First-principles data

Within DFT-r2SCAN, tetragonal FeMnCr in I4mm is found to have a ρλ product along the least favorable axis of 33.4 ×10⁻¹⁶ Ω m² and a spin polarization P of the electric current of 25 %.
Within DFT-r2SCAN, orthorhombic Cu3Te2Se in Imm2 is found to have a ρλ product along the least favorable axis of 15.9 ×10⁻¹⁶ Ω m².
Within DFT-r2SCAN, rhombohedral AlCo4Ge3 in R3 is found to have a N(EF) of 0.20 per eV per atom.
orthorhombic InZn2Hf2 in Cmmm was studied in DFT-r2SCAN, where its nearest-neighbour spacing d(Zn–Zn) equals 2.50 Å, its nearest-neighbour bond length d(Zn–In) equals 2.74 Å and its nearest-neighbour bond length d(Hf–Zn) equals 2.85 Å.
Within DFT-r2SCAN, CsTi2(PO3F)2(PO4)F2 in P2/c is found to have an abs(CQ) for Ti of 4.48 MHz and a highest Ti NQR frequency of 0.881 MHz.
rhombohedral Ce3Na5O8 in R-3m was studied in r²SCAN+U, where its Ce magnetic moment equals 0.33 μ_B.
MgHfZrZn in P4mm was studied in DFT-r2SCAN, where its bulk modulus B0 equals 81 GPa.
tetragonal AgCu2Pd3 in P4/mmm was studied in DFT-r2SCAN, where its L* equals 81, its a* value equals 0.00, its CIELAB b* equals 6 and its metric chroma C*ab equals 6.
orthorhombic Rh2LaGeN in Cmcm was studied in DFT-r2SCAN, where its zz component of the La electric-field-gradient tensor in its principal axis system equals 10.2 ×10²¹ V/m², its La quadrupolar asymmetry parameter ηQ equals 0.08, its abs(CQ) for La equals 50.9 MHz, its highest La NQR frequency equals 10.9 MHz, its zz component of the Rh electric-field-gradient tensor in its principal axis system equals -3.55 ×10²¹ V/m² and its Rh quadrupolar asymmetry parameter ηQ equals 0.61.
Within DFT-r2SCAN, tetragonal BiPdMg2 in P4/mmm is found to have a Re εr at 633 nm wavelength of -22 and an imaginary part of the dielectric function at 633 nm of 10.
monoclinic BiLuO4 in P2/c was studied in r²SCAN shifted to the HSE06 gap, where its nb(589 nm) equals 2.60, its refractive index n for 589 nm light polarised at 17° to the c axis equals 2.61 and its RI at 589 nm (vibration direction 15° from a) equals 2.83.
Within DFT-r2SCAN, Y3Ir2PdIn3 in P-62m is found to have an E_f of -0.84 eV per atom.
Within r²SCAN+rVV10, trigonal TcAgRbCl6 in P-31c is found to have an effective mass of electrons of 10.00 m_0.
Within DFT-r2SCAN, TiNbPd2 in P4/mmm is found to have an elastic constant C11 of 318 GPa, an elastic constant C12 of 92.5 GPa, an elastic constant C13 of 141 GPa, an elastic constant C33 of 292 GPa, an elastic constant C44 of 95.2 GPa and an elastic constant C66 of 22.3 GPa.
Within DFT-r2SCAN, orthorhombic PdLa in Cmcm is found to have an average net Bader charge per La atom of 1.38 e and an average net Bader charge per Pd atom of -1.38 e.
orthorhombic CrY2BaN4 in Cmcm was studied in DFT-HSE06, where its calculated smallest direct gap equals 0.87 eV.